Simulation summary

amorphous SiO2 with 4.1 OH per nm², CF3C2H4SH adsorbed, 1.45 nm² cell
functional: transition-state theory on rev-vdW-DF2//r²SCAN+rVV10
remark: not checked against measurements; one patch of a glass that a learned potential made; the slab has a lower form
Arrhenius E_a for molecular desorption at 250 °C: 0.57 eV
log10[k_des,mol (s⁻¹)] at 150 °C: 10.5
log10[k_des,mol (s⁻¹)] at 250 °C: 11.8
log10[k_des,mol (s⁻¹)] at 350 °C: 12.7

non-crystalline Si₃N₄ with 4.3 surface NH₂ and 4.3 surface NH per square nanometer, tetrakis(ethylmethylamido)hafnium adsorbed on a full inhibitor layer of acetic acid (bound by AcOH + NH2* → C2H3O2* + NH3; 4.3 per nm²), cell footprint 1.16 nm²
functional: transition-state theory on optB88-vdW//r²SCAN+rVV10
remark: not checked against measurements; crowded by its periodic images; one patch of a glass that a learned potential made; the slab has a lower form; with estimated vibrations
Arrhenius E_a for molecular desorption at 250 °C: 1.18 eV
log10[k_des,mol (s⁻¹)] at 150 °C: 6.4
log10[k_des,mol (s⁻¹)] at 250 °C: 9.1
log10[k_des,mol (s⁻¹)] at 350 °C: 10.9